{"compound": "orthorhombic TiMo2", "space_group": "Fmmm", "method": "PBE", "density of states within about 0.2 eV of the Fermi level [states/eV per atom]": 1.032, "mean Fermi velocity [10⁵ m/s]": 4.673}
{"compound": "SnBiGaTe4", "space_group": "R3m", "method": "rev-vdW-DF2", "density of states within about 0.2 eV of the Fermi level [states/eV per atom]": 0.363}
{"compound": "tetragonal GdRu2Ge2", "space_group": "I4/mmm", "system": "under biaxial strain of -1% in the (001) plane", "method": "r2SCAN+rVV10", "density of states within about 0.2 eV of the Fermi level [states/eV per atom]": 0.547, "spin polarisation near the Fermi level [%]": -4.17, "largest spin moment on one atom [μB]": 6.833}
{"compound": "monoclinic ordered W0.25Mo0.75N", "space_group": "P2/m", "system": "+2.4% (010) biaxial strain, out-of-plane dimension fixed", "method": "r2SCAN", "density of states within about 0.2 eV of the Fermi level [states/eV per atom]": 0.488, "energy relative to the unstrained cell [meV/atom]": 32.18, "mean in-plane stress, positive in tension [GPa]": 20.21}
{"compound": "rhombohedral yttrium", "space_group": "R-3m", "system": "at 6 gigapascals", "method": "AM05+SOC", "density of states within about 0.2 eV of the Fermi level [states/eV per atom]": 1.250}
{"compound": "cubic Hf4C3N", "space_group": "Pm-3m", "method": "r2SCAN", "density of states within about 0.2 eV of the Fermi level [states/eV per atom]": 0.151, "shear modulus (Hill average) [GPa]": 209.5, "Young's modulus (Hill average) [GPa]": 497.4, "elastic constant C11 [GPa]": 562.1, "elastic constant C12 [GPa]": 116.1, "elastic constant C44 [GPa]": 201.0}
{"compound": "Si4CGe3", "space_group": "Amm2", "system": "+1.5% uniaxial strain along [100]", "method": "vdW-DF-cx", "density of states within about 0.2 eV of the Fermi level [states/eV per atom]": 0.132}
{"compound": "tetragonal In2NiSn", "space_group": "P4/mmm", "method": "PBE", "density of states within about 0.2 eV of the Fermi level [states/eV per atom]": 0.498, "mean Fermi velocity [10⁵ m/s]": 7.338}